(010)-oriented CaYIr₂Ga surface [Imm2, orthorhombic], 8.6 Å film; DFT (LDA); work function φ 3.34 eV
(100)-oriented Mg₂Au₃Ag₃ surface [Immm, orthorhombic], 9.6 Å film; mBEEF (remark: doubtful); work function φ 4.36 eV